Calculated properties

crystal  symmetry  theory  result
monoclinic Sr2Zn2Si  C2/m, No. 12  r2SCAN meta-GGA  CIE L* 74; CIE 1976 a* coordinate 0.00; CIELAB b* 7; C* 7
tetragonal CaN2  I4/mmm, No. 139  r2SCAN meta-GGA  interband ε2 at 0.5 eV 1.6; interband ε2 at 0.75 eV 8.8; interband ε2 at 1 eV 14; interband ε2 at 1.25 eV 19; interband ε2 at 1.5 eV 39; interband ε2 at 2 eV 9.3
hexagonal Rb2PuSi3O9  P6_3/m, No. 176  r²SCAN+U  per-atom electron population of the occupied Rb(4p) states 6.0; centroid of the occupied Rb 4p PDOS (E_VBM = 0) -9.60 eV; per-atom electron population of the occupied Pu(6d) states 1.4; centroid of the occupied Pu 6d PDOS (E_VBM = 0) -3.58 eV; per-atom electron population of the occupied Pu(5f) states 4.7; centroid of the occupied Pu 5f PDOS (E_VBM = 0) -1.09 eV
BaMgCoGa2  P4/mmm  r2SCAN meta-GGA  site-projected magnetic moment of Ba 0.08 μ_B; site-projected magnetic moment of Co 0.74 μ_B
TlCuMn2Cl6  C2/c  r²SCAN+U+rVV10  formation energy from the elements -1.24 eV/atom
Ca3Cu4Zn2  C2/m  r2SCAN meta-GGA  CIE L* 88; CIE 1976 a* coordinate -5; CIELAB b* 7; C* 9
monoclinic HfAu6Zn5  P2/m, No. 10  r2SCAN meta-GGA  reflectivity (450 nm) 69 %; reflectivity (550 nm) 67 %; reflectivity (633 nm) 69 %; reflectivity (650 nm) 70 %
tetragonal Ba4Mg3Zn  P4/mmm, No. 123  r2SCAN meta-GGA  reflectivity (450 nm) 52 %; reflectivity (550 nm) 55 %; reflectivity (633 nm) 51 %; reflectivity (650 nm) 49 %